chalcopyrite CuAlSe2 (I-42d); AM05; Voigt–Reuss–Hill shear modulus 27.23 GPa; VRH Young's modulus 72.69 GPa; elastic stiffness c11 95.85 GPa; elastic stiffness c12 60.96 GPa; elastic stiffness c13 61.95 GPa
Ba2Pb2As2O (I4/mmm, No. 139); PBEsol; mean atomic volume 28.3 Å³ per atom
InBiSi2O7 (C2, No. 5); QSGW; calculated smallest direct gap 6.214 eV; median ħω of optical transitions 12.28 eV
CrPd5P (P4/mmm, No. 123); OFR2; magnetic moment per atom 0.50 μB/atom
Zn6TiO8 (Fm-3m, No. 225); LDA; calculated smallest direct gap 1.362 eV
WPt4 (I4/m); r2SCAN (remark: doubtful: it includes the strain energy of another functional's geometry); formation energy from the elements -0.27 eV per atom
WRuCu (I4mm, No. 107); SG4 (remark: without LO-TO splitting); top zone-centre optical mode 237 cm⁻¹
PbNb2S6 (P-31m, No. 162); r2SCAN; formation energy from the elements -0.92 eV per atom
TaNb2Se6H3 (Cm, No. 8), Cm chemical order, 33% hetero-pairs; B1WC (remark: doubtful: it includes the strain energy of another functional's geometry); energy relative to the Cm ordering with 67% unlike pairs 0.377 meV atom⁻¹
ordered Mg0.25Cd0.25Hg0.5S (Pmm2, No. 25); r2SCAN; transverse elastic wave velocity in the polycrystal 1.734 km/s; elastic Debye temperature θD 199.0 K
NaWF6 (Fm-3m, No. 225); PBEsol; mean atomic volume 18.3 Å³ per atom
LiIrSi2O6 (R3, No. 146); HSE06; lattice parameter a 4.832 Å; c-axis lattice parameter 12.60 Å; density ρ 6.868 g/cm³; mean nearest-neighbour distance 1.792 Å
Mn2Ni3AlS8 (R-3m, No. 166); HSE06; mean atomic volume 17.6 Å³ per atom
ordered InSe0.25S0.75 (Cm, No. 8); PET-MAD-S 1.6+D3(BJ) (machine-learned potential); formation energy from the elements -0.74 eV per atom
TaV3Pd4 (Fmm2, No. 42); PET-OMAD-S (machine-learned potential) (remark: doubtful); mean atomic volume 14.5 Å³ per atom
Al2TaPO8 (Cmmm, No. 65), under an applied pressure of 6 GPa; r2SCAN+rVV10; calculated smallest direct gap 1.965 eV
C2F4 (P21/c), at 6 GPa; r2SCAN+D3(BJ); mean atomic volume 9.6 Å³ per atom
Sc4FeCu3 (Pmmm, No. 47); PBEsol; density ρ 5.520 g/cm³; mean nearest-neighbour distance 2.701 Å; lattice parameter a 3.168 Å; lattice parameter b 4.521 Å; c-axis lattice parameter 8.954 Å; avg. 1NN shell distance (Sc site) 2.898 Å
cesium sodium scandium chloride double perovskite (Fm-3m, No. 225), +2% (001) biaxial strain; rSCAN; energy relative to the unstrained structure 2.128 meV atom⁻¹; ⟨σ∥⟩ (tension positive) 0.924 GPa
chrysene (C18H12), under an applied pressure of 1 GPa; HSE06+D3; electron band mass 1.09 m0
Fe8CoNi (P3m1, No. 156); EAM (force field); Voigt–Reuss–Hill shear modulus 30.97 GPa; VRH Young's modulus 85.28 GPa; elastic stiffness c11 163.8 GPa; elastic stiffness c12 131.6 GPa; elastic stiffness c13 54.89 GPa; elastic stiffness c33 227.2 GPa
Ti8Ru3Cu5 (P4mm, No. 99); PBEsol; elastic stiffness c33 211.1 GPa; elastic stiffness c44 85.17 GPa; Poisson's ratio (Voigt–Reuss–Hill average) 0.327; polycrystalline P-wave velocity 5.755 km/s; transverse elastic wave velocity in the polycrystal 2.916 km/s; elastic Debye temperature θD 403.4 K
Ca5Cd4Al (P4/mmm, No. 123); M06-SX (remark: doubtful); D(E) averaged from about 0.2 eV below to about 0.2 eV above EF 0.378 states/eV per atom
TiO (titanium(II) oxide) (F-43m, No. 216); r2SCAN; formation energy from the elements -2.38 eV per atom; vs measured: TiO (cubic, Fm-3m): formation enthalpy -2.693 eV/atom (298 K)